{"compound": "AlAuNi2", "space_group": "P4/mmm", "method": "DFT-PBEsol", "remark": "doubtful: the average over energy may be far from the value at the Fermi level itself, and can even change the other way", "DOS within ~0.2 eV of EF [states/eV per atom]": 0.383}
{"compound": "Ag4NaCl5", "space_group": "I4/mmm", "system": "uniaxial strain ∥ [001]: +0.75%", "method": "GFN1-xTB (tight binding)", "lowest zone-centre optic mode frequency (negative when imaginary) [cm⁻¹]": 12.44}
{"compound": "CdSr4O5", "space_group": "I4/mmm", "method": "r²SCAN+D4", "electron effective mass [mₑ]": 0.48}
{"compound": "Co2RuScC", "space_group": "P4/mmm", "method": "DFT-HSE06", "calculated VBM–CBM gap [eV]": 0.00}
{"compound": "MgZnSi", "space_group": "P-62m", "method": "DFT-HSE06", "DOS within ~0.2 eV of EF [states/eV per atom]": 0.247}
{"compound": "AlCuTa", "space_group": "Imma", "method": "DFT-r2SCAN", "DOS within ~0.2 eV of EF [states/eV per atom]": 0.484}
{"compound": "Ni4RhTa", "space_group": "F-43m", "method": "SevenNet-0 (machine-learned potential)", "formation energy [eV atom⁻¹]": -0.31}
{"compound": "RbTlPb2Cl6", "space_group": "R3", "method": "WC", "harmonic mean of the directional hole effective masses [mₑ]": 0.437}